Simulation summary

The reaction Ge2H6 → GeH2(GeH3)* + H* (opening one of the surface's Si-Si bonds) on Si(100)-(2×1):H with one H per dimer atom (1.18 nm² periodic slab, gas held at 10 Pa) was studied in transition-state theory on HSE06-D3(BJ)//r2SCAN+rVV10 (remark: r2SCAN+rVV10 missed its lab check on sticking probabilities), where its Ea(from adsorbed state, 250 °C) in the Arrhenius rate law equals 2.18 eV, its log10 of the rate constant from the adsorbed state in s⁻¹ at 250 °C equals -8.2, its log10 of the back-reaction rate constant in s⁻¹ at 250 °C equals -9.4 and its log10 of the reaction probability at 250 °C equals -19.9. Within harmonic transition-state theory on r2SCAN+rVV10//rev-vdW-DF2, the loss of one Cl atom from adsorbed Ti(NH3)Cl3 to the N/Ti-terminated TiN(100) surface, leaving Ti(NH3)Cl2* and Cl* (remark: the same calculation in rev-vdW-DF2 missed its lab check on barriers; a lower minimum than the products' lies just after the saddle) is found to have a log10 of the reverse rate constant in s⁻¹ at 300 °C, per site at unit coverages of 11.5. A C atom (bonded to F, and to 3 Cu of the surface) of intact adsorbed CF on pristine Cu(111) (areal coverage of 1.14 per square nanometer) was studied in RPBE ΔSCF on r2SCAN+rVV10 geometries (remark: not checked against measurements), where its XPS chemical shift of C 1s vs. C bonded to 4 H in CH4(g) (adsorbate-free surface work function added) equals -1.59 eV. Within rev-vdW-DF2, NiSi2 (331) (Fm-3m) (outer planes as cut: Si/Si/Ni/Si at depths of 0.0/0.6/0.9/1.2 Å) (remark: not checked against measurements; in this method the crystal is unstable against its neighbouring phases) is found to have a surface energy σ (at mid-range chemical potentials) of 1.44 J/m2, a surface energy σ (Si-poor limit) of 1.43 J/m2 and a surface energy σ (Si-rich limit) of 1.44 J/m2.